Simulation summary

Within DFT (r2SCAN), a substitutional Al impurity at the Si site (AlSi) (site 4 of 4) in Ti$_{3}$Si$_{4}$C$_{7}$ (R3m, No. 160) (8.33% Al substitution) is found to have a lattice constant a of 3.174 Å, a lattice constant c of 55.83 Å, a mean distance from the doped site to its 4 nearest neighbours of 2.028 Å and a change in volume per atom of 0.907 %.
A substitutional Te impurity at the In site (TeIn) in InBi (P4/nmm, No. 129) (sublattice concentration 1/16) was studied in DFT (r2SCAN), where its lattice constant a equals 4.905 Å, its lattice constant c equals 5.323 Å, its mean distance from the doped site to its 12 nearest neighbours equals 3.655 Å and its change in volume per atom equals 1.806 %.
A substitutional Cd impurity at the Hg site (CdHg) (site 1 of 3) in Hg$_{3}$Zn$_{4}$Te$_{7}$ (P1, No. 1) (sublattice concentration 1/6) was studied in DFT (r2SCAN), where its lattice constant a equals 4.448 Å, its lattice constant b equals 10.00 Å, its lattice constant c equals 10.91 Å, its mean distance from the doped site to its 4 nearest neighbours equals 2.817 Å and its change in volume per atom equals -0.018 %.
Within hybrid DFT (HSE06), a substitutional Sr impurity at the Ba site (SrBa) (6-fold site) in Ba$_{2}$TiO$_{4}$ (P2$_{1}$/c, No. 14) (sublattice concentration 1/8) is found to have a lattice constant a of 6.143 Å, a lattice constant b of 7.634 Å, a lattice constant c of 11.84 Å, a mean distance from the doped site to its 6 nearest neighbours of 2.704 Å and a change in volume per atom of -1.094 %.
HfMoNi$_{6}$ (P$\bar{6}$m2, No. 187) was studied in DFT (r2SCAN), where its lattice constant a equals 5.109 Å and its lattice constant c equals 4.263 Å.
Pb3SSe2 (P21/m) was studied in hybrid DFT (HSE06), where its lattice constant a equals 7.473 Å, its lattice constant b equals 4.314 Å, its lattice constant c equals 10.57 Å, its density equals 7.910 g/cm³, its mean distance to the nearest neighbour equals 3.026 Å and its β of the conventional cell equals 90.00 °.
Within DFT (r2SCAN), InAu$_{3}$Sn (Pmmn, No. 59) is found to have a lattice constant a of 3.899 Å, a lattice constant b of 5.691 Å, a lattice constant c of 9.575 Å, a density of 12.89 g/cm³, a mean distance to the nearest neighbour of 2.804 Å and a mean distance from Sn to its 8 nearest neighbours of 2.965 Å.
Within DFT (r2SCAN), In3Ga3P4As2 (Pmm2) is found to have a lattice constant a of 4.046 Å, a lattice constant b of 4.056 Å and a lattice constant c of 17.35 Å.
A substitutional Lu impurity at the Y site (LuY) in YCu$_{4}$ (I4/mmm, No. 139) (16.7% Lu substitution) was studied in DFT (r2SCAN), where its lattice constant a equals 5.809 Å, its lattice constant c equals 4.479 Å, its mean distance from the doped site to its 16 nearest neighbours equals 2.960 Å and its change in volume per atom equals -0.655 %.
Cd$_{3}$Y$_{4}$Ag (P4/mmm, No. 123) was studied in DFT (r2SCAN), where its lattice constant a equals 3.699 Å, its lattice constant c equals 14.90 Å, its density equals 6.520 g/cm³, its mean distance to the nearest neighbour equals 3.195 Å and its mean distance from Cd to its 8 nearest neighbours equals 3.231 Å.
Hf$_{3}$Cu$_{2}$Zn$_{9}$ (C2/m, No. 12) was studied in DFT (r2SCAN), where its lattice constant a equals 12.25 Å, its lattice constant b equals 8.892 Å and its lattice constant c equals 4.132 Å.
Within DFT (r2SCAN), a substitutional Se impurity at the As site (SeAs) (site 4 of 5) in In$_{7}$GaAs$_{5}$Sb$_{3}$ (Pm, No. 6) (sublattice concentration 1/10) is found to have a lattice constant a of 6.207 Å, a mean distance from the doped site to its 4 nearest neighbours of 2.733 Å and a change in volume per atom of 1.096 %.